Simulation summary

crystal & space group & theory & remark & result \\
\hline
hexagonal NbBr$_3$ & P6$_3$/mcm, no. 193 & r2SCAN+rVV10 & - & magnetic moment 0.00 μB per atom \\
rorisite (CaClF) & P4/nmm & r²SCAN & without LO-TO splitting & highest phonon wavenumber at q = 0 (without LO–TO splitting) 348 cm-1 \\
hexagonal LiMgGa & P-62m, no. 189 & GGA-PBEsol & - & V/N 17.5 Å3/atom \\
Bi2I5Cl & Cm & r2SCAN+rVV10, with polar phonons by Feynman's polaron & - & phonon-renormalised electron mass (Fröhlich polaron) 0.379 m_e \\